Formula, Space group, Theory, Average Bader charge of La [e], Average Bader charge of Ni [e], Average Bader charge of Sn [e], Average Bader charge of Sb [e]
tetragonal La2Ni4SbSn3, "P-4m2, tetragonal", r2SCAN, 1.53, -0.55, -0.18, -0.30